First-principles data

formula & space group & system & theory & remark & result & observed \\
\hline
tetragonal iron hemiboride & - & As replacing Fe (AsFe), 1 in 16 & GGA-PBEsol & - & substitution energy 1.92 eV & - \\
IrLaSn(10-10) slab & P-62m & 6.4 Å film & GGA-PBEsol & - & work function 2.58 eV & - \\
Rh7Ga & Fm-3m & Si substituting for Ga, 1 in 4 & GGA-PBEsol & - & substitution energy -0.40 eV & - \\
Al$_{3}$Pt$_{2}$ & P-3m1 & Si replacing Pt (SiPt), 1 in 18 & r²SCAN & - & density of states within about 0.4 eV of the Fermi level 0.161 states/eV per atom & - \\
F$_{6}$NbV & Fm-3m & Hf replacing Nb ($\mathrm{Hf_{Nb}}$), 1 in 4 & optB86b-vdW & not the ground state; doubtful: it includes the strain energy of another functional's geometry & substitution energy -4.13 eV & - \\
CN$_{3}$Ta$_{4}$(11-20) slab & P-6m2 & 4.4 Å film & HSE & - & density of states within about 0.2 eV of the Fermi level 0.719 states/eV per atom & - \\
LiSe$_{4}$TiV & Cm & - & r²SCAN & - & net moment 0.29 μB/atom & - \\
RhAg3Zn4 & P4/mmm & - & HISS & - & density of states within about 0.2 eV of the Fermi level 0.199 states/eV per atom & - \\
CoSiZr(100) slab & P4/nmm & 9.3 Å film & LDA & doubtful: it includes the strain energy of another functional's geometry & surface energy 2.59 J/m2 & - \\
Cr$_{2}$Ti & - & (10-10) surface slab, about 8 Å thick, with Mn for the outermost Cr & GGA-PBEsol & - & mean distance to the nearest neighbour 2.454 Å; height between the outermost atoms 6.974 Å; distance from a replaced site to the nearest atom of the rest of the film 2.368 Å & - \\
platinum disulphide & - & Fe replacing Pt (FePt) in a sheet, 25% Fe & LDA (VWN)+U & - & computed gap between filled and empty levels 0.000 eV & - \\
SrRuTeO6 & P312 & neutral O vacancy, 27-atom cell, from the pure elements & r2SCAN+D3(BJ) & doubtful: it includes the strain energy of another functional's geometry & defect formation energy 3.10 eV & - \\
Mo$_{3}$S$_{4}$Se$_{4}$W & P-6m2 & - & rev-vdW-DF2 & - & computed widest gap near the Fermi level 0.590 eV; computed gap between filled and empty levels 0.590 eV & - \\
Ru2CoNi & P-6m2 & (11-20) surface, 5.2 Å film & r²SCAN & - & net moment 0.99 μB/atom & - \\
La3Pt4Zn2Cd2 & Imm2 & - & PET-OMAD-S (machine-learned potential) & - & shear modulus (Hill average) 17.44 GPa; Young's modulus (Hill average) 49.18 GPa; highest zone-centre vibration of the computed cell 173.2 cm⁻¹; energy of mixing from La3Pt4Zn4 and La3Pt4Cd4 in the Immm structure 9.418 meV/atom; Poisson's ratio (Hill average) 0.410; longitudinal speed of sound in a polycrystal 3.227 km/s & - \\
BaInPt$_{2}$(11-20) slab & P6$_{3}$/mmc & 11.6 Å film & GGA-PBEsol & - & work function 3.34 eV & - \\
rocksalt cadmium monosulfide & Fm-3m & W replacing Cd (WCd), 1 in 16 & r2SCAN+rVV10 & doubtful: the moment doesn't fit the electron count, so bands are partly filled on this k-mesh & computed widest gap near the Fermi level 0.560 eV; computed gap between filled and empty levels 0.000 eV & undoped CdS (hexagonal, P63mc): band gap 2.42 eV \\
AgAu$_{4}$Cu$_{3}$Sn$_{4}$(010) slab & C2/m & 19.6 Å film & HSE & doubtful: it includes the strain energy of another functional's geometry & surface energy 0.82 J/m2 & - \\
Au$_{2}$BaSe$_{4}$Sn & I222 & - & HSE & - & density 6.639 g/cm³; mean distance to the nearest neighbour 2.577 Å; lattice constant a 6.829 Å; lattice constant b 8.364 Å; lattice constant c 8.459 Å; mean distance from Se to its 2 nearest neighbours 2.499 Å & - \\
AlBaFSi(100) slab & P4/nmm & 12.6 Å film & HISS & - & ionization energy 3.47 eV & - \\
BaGaLiP$_{2}$(100) slab & C2/m & 21.6 Å film & MS1 & - & computed smallest direct gap 0.929 eV & - \\
Br$_{5}$Cs$_{2}$FRe(100) slab & I4mm & 14.9 Å film & HSE & not the ground state & computed band gap 2.62 eV & - \\
CdCu$_{2}$Yb$_{5}$ & Fmmm & Lu replacing Yb (LuYb) (3-fold site), 1 in 20 & GGA-PBEsol & doubtful & substitution energy 0.14 eV & - \\
Li2O & P42/mnm & (101) surface, 12.4 Å film & LDA & doubtful: it includes the strain energy of another functional's geometry & surface energy 0.97 J/m2 & - \\